the reaction Ru(CH3C(CH)CHC(CH2)CH3)* → Ru* + CH3C(CH)CHC(CH2)CH3* on Ru(0001)
functional: rev-vdW-DF2
remark: this method missed its lab check
transition-state energy relative to the adsorbed reactant: 0.49 eV

the reaction MoHI3* → MoI3* + H* on Mo(110)
functional: r²SCAN+rVV10//rev-vdW-DF2
remark: the same calculation in rev-vdW-DF2 missed its lab check
transition-state energy relative to the adsorbed reactant: 0.30 eV